Computed values

molybdenum monoarsenide (MoAs) (space group No. 109)
functional: rev-vdW-DF2
calculated band-gap energy: 0.0 eV

ordered InP0.5Sb0.5 (space group No. 115)
functional: DFT-LDA
formation energy per atom: -0.1 eV per atom

Ga2Al2SiO8 (space group C2/m), +0.8% biaxial strain in the (001) plane
functional: GGA-PBE
cell volume per atom: 10 Å^3/atom

Li2PtC2 (space group No. 164), -0.5% uniaxial strain along [11-20]
functional: r²SCAN
strain energy: 0.110 meV per atom
axial stress under uniaxial loading (tensile positive): -0.063 GPa

Pb3HfTi2O9 (space group No. 25)
functional: r²SCAN
remark: doubtful
hole conductivity effective mass (directional harmonic mean): 0.545 m_e

silicon carbide (SiC) (space group No. 186), +0.5% biaxial strain in the (0001) plane
functional: Tersoff (force field)
strain energy: 0.948 meV per atom
average in-plane normal stress (+ tensile, − compressive): 2.909 GPa

VNi3N (space group No. 221)
functional: SevenNet-l3i5 (machine-learned potential)
compression modulus: 239 GPa

ordered In1.5Ga0.5O3 (space group No. 146), +3.38% shear strain between [0001] and [11-20]
functional: PBE+D3(BJ)
remark: doubtful
hole conductivity effective mass (directional harmonic mean): 1.704 m_e

tin carbide (SnC) (space group No. 156)
functional: GGA-PBE
calculated band-gap energy: 0.7 eV

LiTlSnSb2 (space group No. 115)
functional: GGA-PBEsol
remark: doubtful: it includes the strain energy of another functional's geometry
formation energy per atom: 0.0 eV per atom

2H-WTe2 (space group P63/mmc)
functional: GW (G0W0@PBE)
calculated direct gap Eg,dir: 1.406 eV

Sn2HfRuO6 (space group No. 123)
functional: GGA-PBEsol
D_calc: 7.946 g/cm^3
⟨dNN⟩: 2.142 Å
unit cell dimension a: 3.995 Å
lattice parameter c: 8.026 Å
mean distance between the ruthenium site and the 6 closest atoms: 1.983 Å